With r2SCAN+rVV10, we obtain for As3CrFe3 [Cmcm, orthorhombic] a mass per unit volume of 7.03 g/cm3, an energy relative to the most stable decomposition products of 113 meV/atom, a cohesive energy Ec of 4.04 eV/atom and an electronic DOS g(EF) of 0.51 per eV per atom.
Calculations on Cu4O8V3 [R3, rhombohedral] with r2SCAN+U (remark: the magnetic order is undecided) yield a magnetic moment per atom of 0.20 μB per atom.
With r²SCAN, we obtain for AgGa3Y4 [P21/m, monoclinic] (remark: the magnetic order is undecided) a magnetic moment per atom of 0.19 μB per atom.
With r²SCAN, we obtain for B6Ga2LaNb3 [C2/m, monoclinic] (NM calculation) a heat of formation of -0.49 eV/atom.
Calculations on BaTe4Ti2(100) [C2/m, monoclinic] with r²SCAN yield a vacuum work function of 1.56 eV.
With r²SCAN, we obtain for Cd2O5Sc2 [Amm2, orthorhombic] a V/N of 13.1 Å³ per atom.
With r2SCAN+U, we obtain for CoPd2ZrO6 [Imma] a mass per unit volume of 6.70 g/cm3 and an energy relative to the most stable decomposition products of 84 meV/atom.
With r2SCAN+rVV10, we obtain for Sb3Si2 [P21/m, monoclinic] a mass per unit volume of 5.19 g/cm3, an energy relative to the most stable decomposition products of 39 meV/atom, a cohesive energy Ec of 3.57 eV/atom and an electronic DOS g(EF) of 0.10 per eV per atom.
Calculations on CoCrO5Zr [Cc, monoclinic] with r2SCAN+U yield a heat of formation of -2.44 eV/atom.
With r²SCAN, we obtain for GeO3Ru [Cmc21, orthorhombic] (remark: the magnetic order is undecided) a magnetic moment per atom of 0.04 μB per atom.
With r2SCAN+rVV10, we obtain for CoRhZrTe6 [Pm] a maximum local magnetic moment of 1.40 Bohr magnetons and a modulus of the electron spin polarization P(EF) of 27 %.
Calculations on NiO6SiW [P312, trigonal] with r2SCAN+U yield a heat of formation of -2.18 eV/atom.